First-principles data

bare Mo(110), MoO2Cl2 adsorbed on a full inhibitor layer of methoxytrimethylsilane (bound by SiMe3(OMe) → SiC4H11O* + ½ H2; 2.6 per nm²), 1.54 nm² cell, gas at 10 Pa | transition-state theory on optB88-vdW//r²SCAN+rVV10 (remark: not checked against measurements; with estimated vibrations) | log10 θeq of the intact molecule at 400 °C, neglecting reactions 0.0
*TiNCl2 → *TiNCl + *Cl on the N/Ti-terminated TiN(100) facet | harmonic transition-state theory on optB88-vdW//rev-vdW-DF2 (remark: the same calculation in rev-vdW-DF2 missed its lab check on barriers) | log10(kf/s⁻¹) at 200 °C -2.6 | log10(kf/s⁻¹) at 300 °C 0.1 | log10(kf/s⁻¹) at 400 °C 2.0 | log₁₀(k_−1/s⁻¹), reverse step, per site with θ = 1 for each reacting adsorbate, T = 300 °C 9.3
W (space group Im-3m), H interstitial at the 1/2⟨111⟩ screw dislocation, Burgers vector 1/2⟨111⟩, line along ⟨111⟩, one defect per 8.2 Å of line | r²SCAN on PBEsol geometries (remark: this method missed its lab check) | binding energy to the dislocation (positive = attractive) 0.46 eV
bixbyite In2O3 (space group Ia-3), Au_i center | r²SCAN with HSE06 band edges (remark: a lower state may be missing; a further charge may be stable) | lowest stable charge state 0.00 e
monoclinic ZrO2, C_Zr center, neutral, C relaxed off the site, like an interstitial beside a vacancy, 1e20 defects/cm³, averaged over directions | PBEsol (partly with r²SCAN force constants) + T-matrix and Boltzmann transport (remark: the same calculation in r2SCAN missed its lab check; the host's anharmonic force constants fit less well than usual) | lattice thermal conductivity at room temperature with defect scattering from the mass difference only 10.3 W/(m K) | lattice thermal conductivity at room temperature with defect scattering from force-constant changes only 7.79 W/(m K)
aqueous cleavage of the Si-Si bond of SiH2(OH)-SiH2CH3 (a cluster model of carbon-doped silicon) by OH⁻, 3 further explicit waters, etchant at 1 mol/L, an alternative to the lowest path found, associative path | ωB97M-V/SMD//B3LYP-D4 (remark: this method missed its lab check) | overall free-energy barrier ΔG‡ (25 °C, largest climb from the reactants or any earlier minimum) 55.0 kJ/mol
the reaction Al(N(CH3)2)* + H* → Al* + HN(CH3)2* on Al/Co-terminated CoAl(110) | RPBE//rev-vdW-DF2 (remark: this method puts whole depositions too far uphill) | energy of reaction with all species adsorbed separately 1.37 eV
fcc Rh(111)/Ta-terminated NaCl-type TaN(111) (11 atomic layers)/fcc Rh(111) stack, listed from the bottom up, matched at 4:3:4 surface cells, strained by up to 0.1%, each crystal's close-packed rows turned from the last one's by 30° then 30°, the two leads twinned | r²SCAN (remark: an idealized interface; a lower structure may exist) | interlayer distance from the TaN to the overlying Rh 2.16 Å | minimum N-Rh distance at the interface between the TaN and the upper Rh 3.52 Å | minimum Ta-Rh distance at the interface between the TaN and the upper Rh 2.41 Å
one Ni atom on free-standing graphene with a six-atom hole (one ring) whose 6 rim atoms each carry one H | rev-vdW-DF2 on r²SCAN+rVV10 geometries (remark: not checked against measurements) | through-sheet diffusion barrier from where the atom lands 0.88 eV
NH3 adsorbed on Si-terminated HfSi(210) (axes b < c < a) | RPBE//rev-vdW-DF2 (remark: the same calculation in rev-vdW-DF2 missed its lab check) | surface binding energy of the adsorbate, Eb (negative if bound) -0.89 eV
clean (110) facet of rutile-structured TiO2, etch step CH2F2(g) → CH2F (on 1 O and 1 Ti) + F (on 1 Ti) (CH2F2 breaking its C-F bond), 1.15 nm² cell | rev-vdW-DF2//r²SCAN+rVV10 (remark: not checked against measurements; sensitive to the slab's thickness) | ΔE_ads before reaction (negative if bound) -0.61 eV | energy of the product relative to the separated reactants -1.77 eV
e + CFCl2I → Cl + CFClI+ + 2e (dissociative ionization, gas phase) | CCSD(T)//ωB97X-D3(BJ) | thermodynamic threshold energy at 0 K 11.02 eV
Na/1H-MoS2 free-standing monolayer with one S2 double vacancy, both S atoms of a column removed (one Na atom), where it lands | r²SCAN+rVV10 (remark: this method missed its lab check) | atom-to-midplane distance of the sheet 2.86 Å
Cl_O in amorphous In-Ga oxide (In:Ga = 1:1), at an O site originally bonded to Ga at 1.85 Å, Ga at 1.88 Å, Ga at 2.04 Å | DD-PBE0 (remark: a learned potential made the glass; not checked against measurements; one site in one model) | reaction energy ΔE for V_O (charge 0) + ½Cl2 → filled site (charge +1) with EF at the conduction band minimum (negative if favourable) -1.48 eV | reaction energy ΔE for V_O (charge +2) + ½Cl2 → filled site (charge +1) with EF at the conduction band minimum (negative if favourable) -2.05 eV
HfCl4 adsorbed on bare tetragonal W2N(001), of the β-Mo2N type, coverage 0.68 per nm², intact | r²SCAN+rVV10 (remark: this method missed its lab check; the surface is metastable, as it has a lower form) | adsorption energy, negative when adsorption is favourable -4.74 eV
bare Ru(0001) surface, C atom (bonded to H and 2 N, and to Ru of the surface; one of 2 alike) of intact adsorbed 1,2,4-triazole, coverage 0.99 per nm² | RPBE ΔSCF on r²SCAN+rVV10 geometries (remark: its lab check passed, but had no case like this) | C 1s BE (vs. EF, one-point calibration to experiment) 285.71 eV
In2RhLa (space group Cmcm), r2SCAN structure, axes a < c < b | GGA-PBEsol | mean Fermi velocity vF 5.43 ×10⁵ m/s
a free-standing (010) film of 6 cation layers cut from antipolar orthorhombic (Pbca) Hf0.5Zr0.5O2, indexed on a 10.0 × 5.2 × 5.1 Å cell, Hf and Zr in alternate planes, with 5 H2O taken up on each face per 51 Å² cell | one-shot HSE06 on r²SCAN+rVV10 orbitals and geometries (remark: not checked against measurements; some molecules are loosely bound and turn easily; sensitive to the arrangement of H; the k-mesh can miss a band edge) | depth of the bulk conduction band minimum below the higher of the two surface vacuum levels 1.11 eV | electron affinity E_vac − EC (bulk EC, lower of the two faces' vacuum levels) 0.91 eV
Si(nPr)Cl3 adsorbed on bare θ-TaN(0001), ending in Ta, coverage 1.12 per nm², intact | rev-vdW-DF2 (remark: the surface is metastable, as it has a lower form; at best metastable, as a reacted form is lower in r2SCAN+rVV10) | shortest bond from adsorbate Cl to surface Ta 2.68 Å
Si(111) with a monolayer of H (one on each outermost Si atom), etch step (*Si)Si(OH)3 + H2O(g) + NH3(g) → *SiH + NH3(g) + Si(OH)4(g) (H2O breaking the last Si-Si back bond, with NH3 as the proton's relay; once the site has reacted with 2 H2O), 1.15 nm² cell | r²SCAN+rVV10 (remark: this method missed its lab check on barriers; a higher saddle may lie on the way) | intrinsic activation barrier (referenced to the adsorbed reactants) 0.85 eV | transition-state energy relative to the separated reactants -0.23 eV
interstitial H in amorphous In-Zn oxide (In:Zn = 2:1), charge +1, as a hydroxyl whose O is bonded to Zn at 2.11 Å, In at 2.14 Å, In at 2.35 Å, with the next O 2.14 Å from H | r²SCAN (remark: a learned potential made the glass; this method's wavenumbers just missed their lab check) | harmonic wavenumber of the O–H stretching mode 3560 cm⁻¹ | O-H bond length 0.976 Å | Bader net charge on hydrogen 0.61 e
2H-MoS2 (space group P63/mmc), Ni on Mo's site | HSE06 (remark: a charge may not be stable; this method missed its lab check) | maximum stable charge state 0.00 e | lowest stable charge state -4 e
gas-phase dissociative electron attachment e⁻ + GeMe(CF3) → GeMe + CF3⁻ | CCSD(T)//ωB97X-D3(BJ) (remark: not checked against measurements) | thermodynamic threshold energy at 0 K 1.06 eV
the reaction CH3CH2CHC* → CH3CHCHC* + H* on Al/Ir-terminated IrAl(110) | harmonic transition-state theory on r²SCAN+rVV10//rev-vdW-DF2 (remark: the same calculation in rev-vdW-DF2 missed its lab check on barriers) | log10(kf/s⁻¹) at 200 °C 7.7 | log10(kf/s⁻¹) at 300 °C 8.5 | log10(kf/s⁻¹) at 400 °C 9.1 | log₁₀(k_−1/s⁻¹), reverse step, per site with θ = 1 for each reacting adsorbate, T = 300 °C 7.5